LaTaN2O (space group #46); WC (remark: doubtful: it includes the strain energy of another functional's geometry); ΔE_f -2.28 eV per atom
Mg2NF (space group #141), (110)-plane biaxial strain: +2%, cell clamped out of plane; PET-OMat-S (machine-learned potential); E_strained − E_unstrained 7.012 meV per atom; mean in-plane stress (negative in compression) 4.767 GPa
SiTeS4 (space group P2/m); rev-vdW-DF2; effective mass of electrons 0.25 m_0
Te4Sb3AsCl4 (space group #8), ε_biax = -2% in the (001) plane; rVV10; a 12.39 Å; unit cell dimension b 8.188 Å; unit-cell parameter c 9.383 Å; D_calc 4.886 g/cc; mean nearest-neighbour distance 2.815 Å; min. Te–1NN distance 2.746 Å
LuAl (space group Pm-3m), +0.8% uniaxial strain along [001]; r2SCAN+SOC; near-Fermi-level density of states (DOS, window half-width ≈ 0.2 eV) 0.368 states/eV per atom; Fermi-surface average of v_F 6.863 10⁵ m/s; E_strained − E_unstrained 0.139 meV per atom; uniaxial stress σ (positive in tension) 0.246 GPa
NbVRh2Pt2Zn2 (space group #21); SevenNet-l3i5 (machine-learned potential); min. optical phonon freq. at Γ (imag. as negative) 55.12 1/cm
Sc3Ru2Pt (space group #65); HSE06 (remark: doubtful: it includes the strain energy of another functional's geometry); ΔE_f -1.04 eV per atom
MgIr2Sn2 (space group #164); HSE06; ΔE_f -0.42 eV per atom